Computed values

crystal & system & functional & remark & solution energy (taking up hexagonal Nd2O3 and giving off monoclinic HfO2) [eV per Nd] & change on doping in the vacuum-level step (face near the dopants minus far face) [eV] \\
\hline
free-standing (101) slab of tetragonal (P42/nmc) Hf$_{0.5}$Zr$_{0.5}$O$_2$ with 6 cation layers & indexed on a 3.6 × 3.6 × 5.2 Å cell, Hf and Zr in alternate planes, bare, doped with 2 Nd for Hf and 1 O vacancy per 45 Å² cell, dopants in the outermost cation layer & r²SCAN on r²SCAN+rVV10 geometries & not checked against measurements; the doped film is only metastable & -1.072 & -0.26 \\